wurtzite boron phosphide (10-10), 8.3 Å thick film
functional: SevenNet-0+D3(BJ) (machine-learned potential)
surface energy σ: 1.58 J/m2

Mo2SeTe3 (space group P21/m), sheet, 1 layer
functional: DFT (LDA)
cleavage energy Ecl: 0.24 J/m2

Pt2GeSi (space group Pmn21)
functional: rSCAN
density of electronic states g(E) within roughly 0.2 eV on either side of the Fermi level: 0.224 states/eV per atom

NiAs-type chromium monotelluride (10-10) (space group P63/mmc), 10.7 Å thick film
functional: CHGNet 0.3.0 (machine-learned potential)
surface energy σ: 0.16 J/m2

B2 NiMn (110) (space group Pm-3m), 8.1 Å thick film
functional: DFT (PBE)
density of electronic states g(E) within roughly 0.2 eV on either side of the Fermi level: 0.634 states/eV per atom
DOS spin polarization near EF: -19.87 %
maximum site-projected spin moment: 3.562 Bohr magnetons

hexagonal C3 V2 W1 (10-10) (space group P-62c), 4.3 Å thick film
functional: PET-MAD-S 1.6 (machine-learned potential)
surface energy σ: 3.61 J/m2

hexagonal Ga1 In1 S2 (space group P63mc), ultrathin sheet, 2-layer-thick film
functional: DFT (LDA)
cleavage energy Ecl: 0.18 J/m2

WMoTe4 (space group P-6m2), neutral Mo-on-W antisite, under -1.5% of biaxial strain in the (0001) plane, 24-atom cell
functional: HSE06@PBE
theoretical maximum bandgap in the neighbourhood of the Fermi energy: 1.013 eV
theoretical E_gap (HOMO-LUMO): 1.013 eV

trigonal S3 Se1 W2 (space group P3m1)
functional: DFT (LDA)
theoretical maximum bandgap in the neighbourhood of the Fermi energy: 0.875 eV
theoretical E_gap (HOMO-LUMO): 0.875 eV

K2NiF4-type Rb2MgF4 (space group I4/mmm), Na substituting for Mg, 1 in 5
functional: DFT (PBEsol)
unit cell dimension a: 4.114 Å
unit-cell edge length c: 13.79 Å
mean dopant-site bond length (CN = 6): 2.241 Å
volume change per atom: 3.488 %

rock-salt YSb (space group Fm-3m), neutral Sb interstitial, 32-atom cell
functional: DFT (PBEsol)
greatest distance moved by any host atom: 0.291 Å

tetragonal Al2 Ga3 Sb5 (space group I-4m2), Bi_Sb (next to 4 Al), doped with 4% bismuth
functional: DFT (PBE)
unit cell dimension a: 4.402 Å
unit-cell edge length c: 31.15 Å
mean dopant-site bond length (CN = 4): 2.755 Å
volume change per atom: 0.229 %

trigonal In3 P2 Sb1 (space group P3m1), S_Sb, +2% biaxial strain in the (0001) plane (cubic {111}), 1 in 4 substituted
functional: MACE-MPA-0 (machine-learned potential)
substitution energy E_sub: -0.81 eV

rhombohedral antimony(III) telluride (space group R-3m), ultrathin sheet, 1 layer thick
functional: PBE+D3(BJ)
harmonic mean of the directional hole effective masses: 0.217 m_0

orthorhombic distrontium silicide (010), 5.2 Å thick film
functional: DFT (PBE)
average nearest-neighbour interatomic distance: 3.076 Å
geometric slab thickness excluding atomic radii: 2.837 Å
shortest nearest-neighbor distance: 3.076 Å

FeB-type hafnium monosilicide, v_Hf×, 32-atom host supercell, Hf-rich regime
functional: DFT (PBE)
defect formation enthalpy ΔHf: 3.45 eV

cubic Al4 Mg1 O8 Zn1 (space group F-43m), H_i×, 28 atoms/cell
functional: WC
net μ_spin per cell: 1 Bohr magnetons
maximum site-projected spin moment: 0.571 Bohr magnetons

CdZnO2 (space group P3m1), (11-20) surface, 6.9 Å film
functional: DFT (PBE)
average nearest-neighbour interatomic distance: 1.987 Å
geometric slab thickness excluding atomic radii: 5.471 Å
shortest nearest-neighbor distance: 1.886 Å

AsPNb2O8 (space group Pc)
functional: SevenNet-0 (machine-learned potential)
volume per atom: 14.1 Å³ per atom

orthorhombic Hf1 N4 Nb2 Zr1 (space group Pmm2)
functional: DFT (PBE)
density of electronic states g(E) within roughly 0.4 eV on either side of the Fermi level: 0.367 states/eV per atom

altaite (lead telluride), In_Pb, 1 in every 16 substituted
functional: DFT (PBEsol)
remark: doubtful
net μ_spin per cell: 0.494 Bohr magnetons
maximum site-projected spin moment: 0.085 Bohr magnetons

rhombohedral Bi5 P3 Pt4 (space group R3)
functional: DFT (r2SCAN)
volume per atom: 21.8 Å³ per atom

trigonal Al2 In1 P3 (11-20) (space group P3m1), 4.0 Å thick film
functional: DFT (PBE)
surface energy σ: 0.59 J/m2

rhombohedral Ag1 Co1 (11-20) (space group R-3m), 8.0 Å thick film
functional: DFT (PBEsol)
density of electronic states g(E) within roughly 0.2 eV on either side of the Fermi level: 1.151 states/eV per atom
DOS spin polarization near EF: -69.79 %
maximum site-projected spin moment: 1.809 Bohr magnetons